According to DFT (PBEsol), Ba3Ni2O6 [I4/mmm] (-2.4% biaxial strain in the (100) plane) has a density of states within about 0.4 eV of the Fermi level of 0.616 states/eV per atom, a spin polarisation near the Fermi level of 1.64 % and a largest spin moment on one atom of 0.369 μB. According to GFN1-xTB (tight binding), TiPtSe4 [P-3m1] (remark: doubtful: it relaxed to a cell whose proportions differ from the given one's by over 8%) has a density of states within about 0.4 eV of the Fermi level of 1.294 states/eV per atom. At the DFT (r2SCAN) level, U2RuGa8 [P4/mmm] (+1.6% uniaxial strain along [001]) (remark: not the ground state) shows a density of states within about 0.4 eV of the Fermi level of 0.526 states/eV per atom and a spin polarisation near the Fermi level of 19.86 %. According to DFT (PBEsol), La9Fe2Sn3 [P-3m1] has a density of states within about 0.4 eV of the Fermi level of 0.767 states/eV per atom. At the BEEF-vdW level, Pt6Cu8SnPb [P-1] shows a density of states within about 0.4 eV of the Fermi level of 0.334 states/eV per atom. At the DFT (PBEsol) level, Ag2Ga2SSe3 [P1] (P1 order with 50% unlike pairs) shows a density of states within about 0.4 eV of the Fermi level of 0.161 states/eV per atom and an energy relative to the C2 order of 120.0 meV/atom. At the MS-B86bl level, Ba6Zn2HgIn3 [Immm] shows a density of states within about 0.4 eV of the Fermi level of 0.749 states/eV per atom. According to LDA (VWN), CoPtPdCu [P4mm] (spins up-up-down) has a density of states within about 0.4 eV of the Fermi level of 1.230 states/eV per atom, a spin polarisation near the Fermi level of -12.16 %, a largest spin moment on one atom of 1.845 μB and an energy relative to the parallel start of 178.0 meV per Co atom. According to vdW-DF-cx, LiFeI4 [P2/m] (spins alternating (001) planes) has a density of states within about 0.4 eV of the Fermi level of 0.820 states/eV per atom. At the DFT (PBEsol) level, W3MoCu2Al10 [P4/mmm] (+1% biaxial strain in the (001) plane) (remark: doubtful: the average over energy may be far from the value at the Fermi level itself, and can even change the other way) shows a density of states within about 0.4 eV of the Fermi level of 0.190 states/eV per atom. At the rev-vdW-DF2 level, AlTa2W8 [C2/m] shows a density of states within about 0.4 eV of the Fermi level of 0.599 states/eV per atom. At the r²SCAN+D3(BJ) level, C12H16Cl2AuN4O2 [P-1] (-1.6% biaxial strain in the (001) plane) (remark: doubtful: the average over energy may be far from the value at the Fermi level itself, and can even change the other way) shows a density of states within about 0.4 eV of the Fermi level of 0.073 states/eV per atom. According to DFT (PBEsol), MgLaIrGe2 [C2] has a density of states within about 0.4 eV of the Fermi level of 0.439 states/eV per atom and an energy relative to the I-4m2 order of 13.45 meV/atom. At the WC level, V4WCr3N4 [Amm2] (on the lattice of Nb4WCr3N4) shows a density of states within about 0.4 eV of the Fermi level of 0.700 states/eV per atom. At the vdW-DF-C09 level, ZrNb3Se8 [R-3m] (+2.4% biaxial strain in the (0001) plane) shows a density of states within about 0.4 eV of the Fermi level of 0.599 states/eV per atom. At the DFT (PBEsol) level, Fe3InSn2 [P6/mmm] (at 8 GPa) shows a density of states within about 0.4 eV of the Fermi level of 0.583 states/eV per atom and a largest spin moment on one atom of 1.754 μB. According to GFN1-xTB (tight binding), NbPt4S6Se4 [P3m1] (+2.4% uniaxial strain along [11-20], other dimensions held) has a density of states within about 0.4 eV of the Fermi level of 0.474 states/eV per atom. According to mBEEF, Rh6SnPb [Cm] has a density of states within about 0.4 eV of the Fermi level of 1.016 states/eV per atom. According to DFT (PBEsol), CrNi2In [Pm-3m] has a density of states within about 0.4 eV of the Fermi level of 0.943 states/eV per atom, a spin polarisation near the Fermi level of 27.85 % and a largest spin moment on one atom of 2.335 μB. At the BLYP level, MnNi5Ag6 [Immm] shows a density of states within about 0.4 eV of the Fermi level of 1.041 states/eV per atom, a spin polarisation near the Fermi level of -25.23 % and a largest spin moment on one atom of 3.726 μB. At the DFT (PBEsol) level, MnNi2 [C2/m] (+1.5% uniaxial strain along [010]) shows a density of states within about 0.4 eV of the Fermi level of 1.171 states/eV per atom, a largest spin moment on one atom of 2.765 μB, an energy relative to the unstrained cell of 1.437 meV/atom and a uniaxial stress, positive in tension of 3.006 GPa. At the PBEsol+U level, SrCdCu4O6 [Pmm2] shows a density of states within about 0.4 eV of the Fermi level of 0.292 states/eV per atom. At the AM05 level, Nb3TiSi2Sn2 [P-6m2] shows a density of states within about 0.4 eV of the Fermi level of 0.531 states/eV per atom. According to DFT (r2SCAN), La8W2Te4SeS [C2/m] (on the lattice of La8Sb2Te4SeS) has a density of states within about 0.4 eV of the Fermi level of 0.714 states/eV per atom, a shear modulus (Hill average) of 25.01 GPa, a Young's modulus (Hill average) of 64.11 GPa, a Poisson's ratio (Hill average) of 0.282, a longitudinal speed of sound in a polycrystal of 3.515 km/s and a transverse speed of sound in a polycrystal of 1.937 km/s. According to optB88-vdW, MoSeTe [Pm] (-1.5% biaxial strain in the (001) plane, other dimensions held) has a density of states within about 0.4 eV of the Fermi level of 0.316 states/eV per atom. According to optPBE-vdW, CoSeS [Pmn21] (no spin) has a density of states within about 0.4 eV of the Fermi level of 0.752 states/eV per atom. At the DFT-LDA level, ZrTiFe2Ir2Ga2 [P-4m2] (P-4m2 order with 100% unlike pairs) shows a density of states within about 0.4 eV of the Fermi level of 0.382 states/eV per atom. According to DFT (PBEsol), BaCrF6 [R-3m] (no spin) has a density of states within about 0.4 eV of the Fermi level of 1.034 states/eV per atom and an energy relative to the ferromagnetic start of 925.2 meV per Cr atom. According to DFT (r2SCAN), Mn2Rh3Ge [P63/mmc] (on the lattice of Mn2Co3Ge) has a density of states within about 0.4 eV of the Fermi level of 0.749 states/eV per atom, a spin polarisation near the Fermi level of -4.72 % and a largest spin moment on one atom of 3.962 μB. According to BEEF-vdW, C4N5S3 [P-1] has a density of states within about 0.4 eV of the Fermi level of 0.189 states/eV per atom. According to DFT (r2SCAN), Ta2Nb4As3Bi3 [Cm] (-3% biaxial strain in the (100) plane) has a density of states within about 0.4 eV of the Fermi level of 0.408 states/eV per atom, an energy relative to the unstrained cell of 29.24 meV/atom and a mean in-plane stress, positive in tension of -7.657 GPa. According to DFT (r2SCAN), ZrCrSi4C6 [Pmm2] (-3% uniaxial strain along [001], other dimensions held) has a density of states within about 0.4 eV of the Fermi level of 0.146 states/eV per atom, a spin polarisation near the Fermi level of 51.20 %, a largest spin moment on one atom of 2.058 μB, an energy relative to the unstrained cell of 11.25 meV/atom and a uniaxial stress, positive in tension of -10.48 GPa.